Calculated properties

* monoclinic Fe₃Co₃PdPt₂Ni₃ [Pm]: r2SCAN meta-GGA (remark: doubtful: it includes the strain energy of another functional's geometry) formation energy referenced to the Pm phases of FeCoPtNi and FeCoPdNi 0.818 meV/atom